Computed values

Q: What does HSE06 on r2SCAN geometries give for an In atom (bonded to 5 O; 3.05 Å from the defect) at an O vacancy holding one H (charge -1; as H on metal; the missing O was bonded to 2 In, 1 Ga and 1 Zn; nearest metals Zn at 2.1 Å, Ga at 2.2 Å, In at 2.6 Å, Ga at 3.2 Å and In at 3.2 Å) in low-density amorphous InGaZnO₄ (4.75 g/cm³) (remark: such values missed their lab check, which had only other elements; a learned potential made the glass; it may ionize in a larger cell; metals trap two of the electrons, and in HSE06 such forms are almost never as stable as charge +1; includes a lasting rearrangement of the glass)?
A: The ¹¹⁵In nuclear quadrupole coupling constant (C_Q) is -125 MHz.

Q: What does scalar-relativistic ωB97M-V give for the Mo + Hf system (two neutral atoms in free space) (lowest electronic state found, head-on collision, by centre-of-mass energy) (remark: not checked against measurements; lacks spin-orbit coupling, which matters here)?
A: The distance of closest approach at 1 eV is 1.790 angstrom, the distance of closest approach at 3 eV is 1.710 angstrom, the distance of closest approach at 10 eV is 1.556 angstrom, the distance of closest approach at 30 eV is 1.374 angstrom and the distance of closest approach at 100 eV is 1.145 angstrom.

Q: What does PBEsol (partly with r2SCAN force constants) + T-matrix and Boltzmann transport give for P on As's site in zinc-blende GaAs (F-43m) (neutral, 1e20 defects/cm³) (remark: the same calculation in r2SCAN missed its lab check)?
A: The lattice thermal conductivity κL at 300 K for a boundary mean free path of 20 nm is 5.77 W m-1 K-1, the lattice thermal conductivity κL at 300 K for a boundary mean free path of 100 nm is 12.3 W m-1 K-1 and the lattice thermal conductivity κL at 300 K for a boundary mean free path of 1000 nm is 23.0 W m-1 K-1.

Task: estimate the transition-state theory on CCSD(T)//PBE0-D3(BJ) with Lindemann falloff result for the gas-phase reaction Al(N(CH3)2)2(CH3) → AlH(N(CH3)2)(CH3) + CH3NCH2 (remark: the same calculation in ωB97M-V missed its lab check on main-group rates).
Answer: lg(k/s⁻¹) at 300 °C in 100 Pa of N₂ -3.5

Task: estimate the transition-state theory on HSE06-D3(BJ)//r2SCAN+rVV10 result for TiCl4 adsorbed on a full inhibitor layer of bis(dimethylamino)dimethylsilane (bound by SiMe2(NMe2)2 + H* → SiC4H12N* + C2H7N; 2.1 per nm²) on amorphous SiO₂ surface with an OH density of 4.1 nm⁻² (1.45 nm² cell) (remark: not checked against measurements; one patch of a glass that a learned potential made; the slab has a lower form; with estimated vibrations).
Answer: Arrhenius activation energy of molecular desorption at 250 °C 0.62 eV, log10 of the first-order rate constant for molecular desorption in s⁻¹ at 150 °C 10.0, log10 of the first-order rate constant for molecular desorption in s⁻¹ at 250 °C 11.4 and log10 of the first-order rate constant for molecular desorption in s⁻¹ at 350 °C 12.4

Task: estimate the one-shot HSE06 on r2SCAN+rVV10 orbitals and geometries result for a free-standing (111) film of 8 cation layers cut from monoclinic (P21/c) HfO2 (with 4 × (O replaced by 2 F) on each face per 49 Å² cell) (remark: this method missed its lab check; the k-mesh can miss a band edge).
Answer: IE from the bulk valence band edge (two-face mean) 10.69 eV

Q: What does ωB97M-V/SMD//B3LYP-D4 with no outer waters and a literature proton hydration energy give for the aqueous equilibrium [Ta(O2)(OH)3(H2O)2] ⇌ [Ta(O2)(OH)4(H2O)]⁻ + H⁺ (ligand, in any protonation state: peroxide) (remark: this method missed its lab check; the method's mean absolute error on like measurements is 4.1 log units)?
A: The −log Ka at 25 °C is 4.9 and the ΔG°_rxn(25 °C) is 28.2 kJ mol⁻¹.

Q: What does hybrid DFT (HSE06) give for interstitial Zn in 3C-SiC (F-43m) (with the pure elements as reservoirs) (remark: a lower state may be missing; not checked against measurements)?
A: The E_form (EF at midgap) is 5.57 eV, the stable charge state q at midgap EF is 2 e and the E_f(q = +2, EF = E_VBM) is 3.34 eV.

Q: What does r2SCAN + transition-state theory with r2SCAN vibrations give for the Sc adatom on Al-terminated L12 Al3Sc(210) (ideal cut, lowest-energy termination) (remark: this method missed its lab check on pure metals' adatoms; uses lower magnetic states in which it wasn't relaxed; this ideal face wouldn't be stable in equilibrium)?
A: The log10[Dd (cm²/s)] along [001] at T = 300 °C is -8.8.

Q: What does rev-vdW-DF2 give for CHCHCHCH(CH)O* + O* -> CHCHCHCH(C)O* + OH* on Mo (111) (remark: this method missed its lab check)?
A: The reaction barrier referenced to the separately adsorbed reactants is 1.03 eV.

Task: estimate the DFT (r2SCAN) result for the [11̄0] symmetric tilt Σ33(441) GB in body-centred cubic Ta (remark: not checked against measurements).
Answer: single-crystal cleavage work parallel to the boundary planes 5.55 J/m²

Q: What does PBE0-D3(BJ)//ωB97X-D3(BJ) give for the gas-phase ion-pair formation e⁻ + ZrEtCl → ZrCl⁺ + C2H5⁻ + e⁻ (remark: not checked against measurements; a ground state's spin is unsure)?
A: The thermochemical onset at 0 K is 9.91 eV.